H2Al2S3O, free-standing 2D crystal; PET-OMat-S (machine-learned potential) (remark: doubtful: the cell and its end members may not have kept one structure); alloy formation energy referenced to the corresponding HAlO2 and HAlS2 sheets 103.1 meV atom⁻¹